Computed values

Formula; Space group; Case; Method; Result
Ta2VWN4; P3m1; -1.2% (0001) biaxial strain; r²SCAN+rVV10; density of states within about 0.2 eV of the Fermi level 0.233 states/eV per atom
TiMoCN; R3m; under 9 GPa pressure; TPSS; "density of states within about 0.2 eV of the Fermi level 0.378 states/eV per atom; mean Fermi velocity 5.439 10⁵ m/s"
Zr3GeO; Cmcm; -; DFT (PBEsol); density of states within about 0.2 eV of the Fermi level 0.408 states/eV per atom
Ti2FeIr2PdTl2; P-4m2; keeping the Ti2FeIr2PdAl2 lattice; WC; "density of states within about 0.2 eV of the Fermi level 0.536 states/eV per atom; spin polarisation near the Fermi level 26.01 %; largest spin moment on one atom 0.842 μB"